Calculations on the (110) surface of Ta2MoGa (P4/mmm) (4.7 Å film) with PBEsol yield a surface energy of 2.12 J/m2. With r²SCAN+SOC, we obtain for hexagonal ordered W₀.₂₅Mo₀.₇₅Ru (P6̄m2) a density of states within about 0.2 eV of the Fermi level of 0.821 states/eV per atom.